Simulation summary

a-HfO2 with an OH site density of 6.7 sites/nm², reaction C8H11O3Si* + H* → C8H12O3Si at a full inhibitor layer of trimethoxy(phenyl)silane (bound by SiPh(OMe)3 + H* → SiC8H11O2* + CH4O; 2.5 per nm²), 1.19 nm² supercell by r2SCAN+rVV10 (remark: this method missed its lab check on layers' densities and losses; one patch of a glass that a learned potential made) → ΔE_rxn to the adsorbed products 0.81 eV, reaction energy including product desorption 2.20 eV, energy required to desorb the gaseous product 1.39 eV